DFT results

Formula & System & Theory & Remark & Result \\
\hline
In₂O₃ (cubic, Ia-3) with a substitutional Ta content of 9.5×10²⁰/cm³ (3.12% of In lattice sites) & periodic array of neutral dopants, site beside 6 O, at the undoped r2SCAN lattice, site symmetry 2, no spin-orbit coupling & TASK on r2SCAN geometries & not checked against measurements; another form is close in energy, and other methods may prefer it & EF − EC (undoped host with the same number of electrons in jellium) 1.612 eV \\
ZnO:Lu (P63mc, [Lu] = 2.6×10²¹ cm⁻³, 6.25% of Zn sites) & periodic array of neutral dopants, at the undoped r2SCAN lattice, no spin-orbit coupling & r2SCAN & not checked against measurements & EF − EC (undoped host with the same number of electrons in jellium) 1.785 eV \\
4H polytype of SiC (P6₃mc) with phosphorus substituted for 2.78% of its silicon atoms (1.3×10²¹ dopants per cm³) & periodic array of neutral dopants, site beside 4 C (quasi-cubic), at the undoped r2SCAN lattice, site symmetry 3m, no spin-orbit coupling & TASK on r2SCAN geometries & not checked against measurements; another form is close in energy, and other methods may prefer it & εF − εc for rigid undoped-host bands at matched electron concentration 0.431 eV; rigid-band DOS at EF of the host at the same n-type carrier concentration 7.2e+21 per eV per cm³ \\
P-doped 3C-SiC (F-43m, 7.6×10²⁰ cm⁻³, 1.56% of C sites substituted) & periodic array of neutral dopants, at the undoped r2SCAN lattice, no spin-orbit coupling & r2SCAN & not checked against measurements & εF − εc for rigid undoped-host bands at matched electron concentration 0.421 eV; rigid-band DOS at EF of the host at the same n-type carrier concentration 2.9e+21 per eV per cm³ \\
F-43m GaAs host with sulfur incorporated at 1.56% of the arsenic lattice positions (3.4×10²⁰ cm⁻³) & periodic array of neutral dopants, at the undoped r2SCAN lattice, no spin-orbit coupling & TASK on r2SCAN geometries & not checked against measurements & εF − εc for rigid undoped-host bands at matched electron concentration 0.539 eV; rigid-band DOS at EF of the host at the same n-type carrier concentration 2.5e+21 per eV per cm³ \\
In₂O₃ (cubic, Ia-3) with a substitutional Ge content of 9.5×10²⁰/cm³ (3.12% of In lattice sites) & periodic array of neutral dopants, site beside 6 O, at the undoped r2SCAN lattice, site symmetry -3, no spin-orbit coupling & TASK on r2SCAN geometries & not checked against measurements; another form is close in energy, and other methods may prefer it & εF − εc 1.109 eV \\
SiGe (F-43m) with Bi on 3.7% of the Ge sites (8.7×10²⁰ cm⁻³) & ordered alloy, periodic array of neutral dopants, at the undoped r2SCAN lattice, no spin-orbit coupling & TASK on r2SCAN geometries & not checked against measurements & εF − εc 0.260 eV \\
Hf-substituted ZnO (P63mc, Zn-site dopant fraction 2.08%, dopant density 8.8×10²⁰ cm⁻³) & periodic array of neutral dopants, at the undoped r2SCAN lattice, no spin-orbit coupling & TASK on r2SCAN geometries & not checked against measurements & εF − εc 1.392 eV \\
InP (F-43m) with Te on 3.12% of the P sites (6.1×10²⁰ cm⁻³) & periodic array of neutral dopants, at the undoped r2SCAN+rVV10 lattice, no spin-orbit coupling & TASK on r2SCAN geometries & not checked against measurements; the sampled k-points may miss some valleys & εF − εc 0.735 eV \\
As-doped 3C-SiC (F-43m, 7.6×10²⁰ cm⁻³, 1.56% of C sites substituted) & periodic array of neutral dopants, at the undoped r2SCAN lattice, no spin-orbit coupling & r2SCAN & not checked against measurements & EF − EC (undoped host with the same number of electrons in jellium) 0.422 eV \\
heavily chlorine-doped In₂O₃ (Ia-3) with 4.17% oxygen-site substitution (1.9×10²¹ cm⁻³) & periodic array of neutral dopants, at the undoped r2SCAN lattice, no spin-orbit coupling & TASK on r2SCAN geometries & not checked against measurements & EF − EC (undoped host with the same number of electrons in jellium) 1.611 eV \\
Si₃Ge (P-4m2) at a substitutional Te doping level of 1.5×10²¹/cm³ (12.5% of Ge positions) & ordered alloy, periodic array of neutral dopants, at the undoped r2SCAN lattice, no spin-orbit coupling & r2SCAN & not checked against measurements & εF − εc for rigid undoped-host bands at matched electron concentration 0.718 eV; rigid-band DOS at EF of the host at the same n-type carrier concentration 9.8e+21 per eV per cm³ \\
As-substituted 4H-SiC (P63mc, dopant concentration 7.6×10²⁰ cm⁻³, 1.56% of Si positions) & periodic array of neutral dopants, site beside 4 C (quasi-cubic), at the undoped r2SCAN lattice, site symmetry 3m, no spin-orbit coupling & HSE06 on r2SCAN geometries & not checked against measurements; another form is close in energy, and other methods may prefer it & εF − εc for rigid undoped-host bands at matched electron concentration 0.288 eV; rigid-band DOS at EF of the host at the same n-type carrier concentration 5.6e+21 per eV per cm³ \\
R3m-phase InGaZnO₄ doped on the Ga site at Zr/(Zr + Ga) = 11.1 at.% (1.4×10²¹ Zr atoms/cm³) & crystal with Ga and Zn in separate layers, periodic array of neutral dopants, at the undoped r2SCAN lattice, no spin-orbit coupling & LAK on r2SCAN geometries & not checked against measurements & εF − εc for rigid undoped-host bands at matched electron concentration 1.309 eV; rigid-band DOS at EF of the host at the same n-type carrier concentration 2.1e+21 per eV per cm³ \\
4H-SiC (P63mc) with P on 0.781% of the Si sites (3.8×10²⁰ cm⁻³) & periodic array of neutral dopants, site beside 4 C (quasi-cubic), at the undoped r2SCAN lattice, site symmetry 3m, no spin-orbit coupling & LAK on r2SCAN geometries & not checked against measurements; another form is close in energy, and other methods may prefer it & εF − εc for rigid undoped-host bands at matched electron concentration 0.207 eV; rigid-band DOS at EF of the host at the same n-type carrier concentration 4e+21 per eV per cm³ \\
bulk Ge (Fd-3m) containing P_Ge defects at a site fraction of 0.781% (3.4×10²⁰ cm⁻³) & periodic array of neutral dopants, at the undoped r2SCAN lattice, no spin-orbit coupling, conduction band edge taken at L & r2SCAN & not checked against measurements; the sampled k-points may miss some valleys & EF − EC (undoped host with the same number of electrons in jellium) 0.291 eV \\
In₂O₃ (cubic, Ia-3) with a substitutional H content of 9.5×10²⁰/cm³ (2.08% of O lattice sites) & periodic array of neutral dopants, at the undoped r2SCAN lattice, no spin-orbit coupling & r2SCAN & not checked against measurements & EF − EC (undoped host with the same number of electrons in jellium) 1.212 eV \\
InGaZnO4 (R3m) with Hf on 11.1% of the In sites (1.4×10²¹ cm⁻³) & crystal with Ga and Zn in separate layers, periodic array of neutral dopants, at the undoped r2SCAN lattice, site symmetry m, no spin-orbit coupling & HSE06 on r2SCAN geometries & not checked against measurements; another form is close in energy, and other methods may prefer it & εF − εc 1.322 eV \\
InGaZnO4 (R3m) with Si on 6.25% of the Zn sites (7.7×10²⁰ cm⁻³) & crystal with Ga and Zn in separate layers, periodic array of neutral dopants, at the undoped r2SCAN lattice, site symmetry m, no spin-orbit coupling & r2SCAN & not checked against measurements & EF − EC (undoped host with the same number of electrons in jellium) 1.423 eV \\
heavily niobium-doped β-Ga₂O₃ (C2/m) with dopants occupying 4.17% of the gallium sites (1.6×10²¹ atoms/cm³) & periodic array of neutral dopants, site beside 6 O, at the undoped r2SCAN lattice, site symmetry m, no spin-orbit coupling & TASK on r2SCAN geometries & not checked against measurements; dopant states pin the Fermi level, so the carrier count is an estimate & εF − εc 0.344 eV \\
β-Ga2O3 (C2/m) with Hf on 2.5% of the Ga sites (9.5×10²⁰ cm⁻³) & periodic array of neutral dopants, site beside 6 O, at the undoped r2SCAN lattice, no spin-orbit coupling & HSE06 on r2SCAN geometries & not checked against measurements & EF − EC (undoped host with the same number of electrons in jellium) 1.071 eV \\
heavily hafnium-doped β-Ga₂O₃ (C2/m) with dopants occupying 8.33% of the gallium sites (3.2×10²¹ atoms/cm³) & periodic array of neutral dopants, site beside 6 O, at the undoped r2SCAN lattice, no spin-orbit coupling & r2SCAN & not checked against measurements & εF − εc 1.759 eV \\
F-43m SiGe host with phosphorus incorporated at 1.56% of the silicon lattice positions (3.7×10²⁰ cm⁻³) & ordered alloy, periodic array of neutral dopants, at the undoped r2SCAN lattice, no spin-orbit coupling & TASK on r2SCAN geometries & not checked against measurements & εF − εc 0.134 eV \\
3C-SiC crystal (F-43m) with 1.8×10²¹ phosphorus atoms per cubic centimeter incorporated on 3.7% of its silicon sites & periodic array of neutral dopants, at the undoped r2SCAN lattice, no spin-orbit coupling & TASK on r2SCAN geometries & not checked against measurements & εF − εc 0.753 eV \\